Simulation summary

We ran rev-vdW-DF2 on the band of the torsion of OH bonded to Si (mixed with the Si-O stretch of OH bonded to Hf and Si; one mode per cell) at the reacting site after the step O-HfCl2(OH)* + H2O → O-HfCl(OH)2* + HCl (earlier: HfCl4 binds at O-H and loses Cl as HCl, then H2O replaces the grafted group's Cl with OH, releasing HCl) on (101) surface of α-cristobalite SiO2 with 4.9 Q³ silanols/nm² (cell area 1.6 nm²) (remark: such values missed their lab check in r2SCAN+rVV10; the product may have lower forms) and found that its harmonic wavenumber is 836 cm-1.